Simulation summary

Mg5Zn (R32)
functional: LAK
electronic density of states near the Fermi level (within about 0.2 eV): 0.291 states/eV per atom